Calculated properties

## interstitial H in a stack of amorphous HfO2 between TiN(001) electrodes, 3.2 Å inside the electrode from interface 1, 8.6×10¹³ per cm²
r2SCAN meta-GGA results
remark: one site in one model; not checked against measurements
formation energy with the electron reservoir at the electrode Fermi level and H2 molecules as the atomic reservoir: 2.34 eV

## interstitial H in a stack of orthorhombic Hf0.5Zr0.5O2 between W(001) electrodes with 6.0 more O per nm², electrode side of interface 2, 3.1 Å from the interface, 7.5×10¹³ /cm²
HSE06 hybrid DFT results
remark: one site in one model; not checked against measurements
formation energy with the electron reservoir at the electrode Fermi level and H2 molecules as the atomic reservoir: 0.62 eV

## an N vacancy in a stack of amorphous Al2O3 between TiN(001) electrodes with 5.2 more O per nm², 4.3 Å inside the electrode from interface 1, at a site bonded to 6 Ti, 8.6×10¹³ per cm²
HSE06 hybrid DFT results
remark: one site in one model; not checked against measurements
formation energy with the electron reservoir at the electrode Fermi level and N2 molecules as the atomic reservoir: 2.96 eV

## interstitial nitrogen in an a-HfO2 stack contacted on both sides by TaN(001) electrodes, interface 1, 2.1 Å from the electrode's surface plane, 8.0×10¹³ /cm²
GGA-PBEsol results
remark: one site in one model; not checked against measurements
formation energy with the electron reservoir at the electrode Fermi level and N2 molecules as the atomic reservoir: -2.84 eV

## La on Al's site in a stack of amorphous Al2O3 between Mo(110) electrodes, 5.6 Å from the electrode's outer plane at interface 1, in the amorphous Al2O3, at a site bonded to 4 O, 8.9×10¹³ per cm²
LAK results
remark: one site in one model; includes a wider rearrangement of the stack; not checked against measurements
formation energy at the electrode's Fermi level (against double hcp La and fcc Al): -1.39 eV

## Ru vacancy in a stack of amorphous HfO2 between Ru(0001) electrodes, outermost electrode layer at interface 1, site coordinated by 1 Hf + 9 Ru, 10.5×10¹³ cm⁻²
r2SCAN meta-GGA results
remark: one site in one model; not checked against measurements
formation energy at the electrode's Fermi level (against hcp Ru): 1.68 eV

## an O vacancy in a stack of amorphous Al2O3 between Ru(0001) electrodes, 2.2 Å from the electrode's outer plane at interface 2, at a site bonded to 2 Al + 1 Ru, 10.5×10¹³ per cm²
GGA-PBEsol results
remark: one site in one model; not checked against measurements
formation energy with the electron reservoir at the electrode Fermi level and O2 molecules as the atomic reservoir: 3.67 eV
scavenging energy for moving this site's O to an interstitial site inside the electrode (negative = favourable): 4.55 eV
ΔE for O transfer from this site to the nearest interface (negative = exothermic): 0.69 eV

## H_O in the Mo(110)/m-HfO2(010)/Mo(110) stack, 1.8 angstrom from the electrode's outer atomic plane at interface no. 1, bonding partners 2 Hf and 2 Mo, 9.4×10¹³ per square centimetre
HSE06 hybrid DFT results
remark: one site in one model; the defect moves or rebonds away from this site; not checked against measurements
formation energy with the electron reservoir at the electrode Fermi level and H2 and O2 molecules as the atomic reservoirs: 3.71 eV

## substitutional F_O in the a-SiO2-based stack between Ru(0001) electrodes, O excess 1.1 nm⁻², N = 10.5×10¹³ cm⁻², a-SiO2 site coordinated to 2 Si, 10.4 Å from the electrode's outermost plane at interface 1
HSE06 hybrid DFT results
remark: one site in one model; the defect moves or rebonds away from this site; a lone defect's would differ; includes a false magnetism of the electrode; far spins add noise; not checked against measurements
formation energy with the electron reservoir at the electrode Fermi level and F2 and O2 molecules as the atomic reservoirs: 2.25 eV

## La on Al's site in a stack of amorphous Al2O3 between TaN(001) electrodes with 4.8 more O per nm², 8.6 Å from the electrode's outer plane at interface 2, in the amorphous Al2O3, at a site bonded to 4 O, 8.0×10¹³ per cm²
HSE06 hybrid DFT results
remark: one site in one model; the defect moves or rebonds away from this site; includes a wider rearrangement of the stack; a hybrid's energy for a metal is a doubtful reference; not checked against measurements
formation energy at the electrode's Fermi level (against double hcp La and fcc Al): 0.54 eV

## O vacancy in a stack of amorphous HfO2 and amorphous SiO2 between TiN(001) electrodes with 1.7 more O per nm², 2.1 Å from the electrode's outer plane at interface 1 (with the amorphous HfO2), at a site bonded to 2 Hf + 1 Ti, 8.6×10¹³ per cm²
LAK results
remark: one site in one model; the defect moves or rebonds away from this site; not checked against measurements
formation energy with the electron reservoir at the electrode Fermi level and O2 molecules as the atomic reservoir: 6.24 eV
scavenging energy for moving this site's O to an interstitial site inside the electrode (negative = favourable): 7.97 eV
E_scav(O), this site → pre-existing V_N in the electrode (negative = exothermic): 1.75 eV
ΔE for O transfer from this site to the nearest interface (negative = exothermic): 1.23 eV

## La_Zr in the TiN(001)/m-ZrO2(010)/TiN(001) stack, N = 9.2×10¹³ cm⁻², m-ZrO2 site coordinated to 7 O, 10.7 Å from the electrode's outermost plane at interface 2
LAK results
remark: one site in one model; includes a wider rearrangement of the stack; not checked against measurements
defect formation energy (DFE) at the electrode's EF, w.r.t. La(dhcp) and Zr(hcp): 0.48 eV

## interstitial B in a stack of orthorhombic Hf0.5Zr0.5O2 between TiN(111) electrodes with 5.6 more O per nm², interface 1, 1.6 Å from the electrode's surface plane, 6.3×10¹³ /cm²
LAK results
remark: one site in one model; the defect moves or rebonds away from this site; not checked against measurements
formation energy at the electrode's Fermi level (against α-rhombohedral B): 1.27 eV

## N in place of O in the a-SiO2 stack between TiN(001) electrodes, with an added 1.7 O/nm², 1.9 angstrom from the electrode's outer atomic plane at interface no. 1, bonding partners 2 Si and 1 Ti, 8.6×10¹³ per square centimetre
LAK results
remark: one site in one model; not checked against measurements
formation energy with the electron reservoir at the electrode Fermi level and N2 and O2 molecules as the atomic reservoirs: 2.89 eV

## F replacing O in the TaC(001)/m-HfO2(001)/TaC(001) MIM stack, 2.1 angstrom from the electrode's outer atomic plane at interface no. 1, bonding partners 2 Hf and 1 Ta, 7.5×10¹³ per square centimetre
LAK results
remark: one site in one model; only metastable here; not checked against measurements
formation energy with the electron reservoir at the electrode Fermi level and F2 and O2 molecules as the atomic reservoirs: 0.14 eV

## interstitial oxygen in a monoclinic HfO2(010) stack between W(110) electrodes, in m-HfO2, 10.2 Å from the electrode surface plane at interface 2, areal density 9.4×10¹³ cm⁻²
r2SCAN meta-GGA results
remark: one site in one model; a lone defect's would differ; only one void was searched; not checked against measurements
formation energy with the electron reservoir at the electrode Fermi level and O2 molecules as the atomic reservoir: -1.65 eV